Calculated properties

According to r²SCAN+D3(BJ), SSeTe2Ti2 (P3m1) has an energy of formation of -0.96 eV/atom.
According to rev-vdW-DF2, Sn4Ge3Si3 (R3m) has an energy of formation of 0.15 eV/atom.